Calculations on PtIr in R-3m with PBEsol yield an energy of formation of 0.08 eV per atom.
With PBEsol, we obtain for the As_Ge defect in GeSi5 in P2/m, no. 10 (1 in every 4 substituted) a calculated widest gap near the Fermi level of 0.249 eV and a calculated gap between filled and empty levels of 0.000 eV.
Calculations on the Mg_Ag defect in Pt2AgZn in P4/mmm, no. 123 (1 in every 8 substituted) with PET-MAD-S 1.6 (machine-learned potential) yield a substitution energy of -1.91 eV.
Calculations on the (11-20) face of CdZn2Se3 in P3m1, no. 156 (6.2 Å thick film) with HSE06@PBE yield a calculated band gap of 2.56 eV.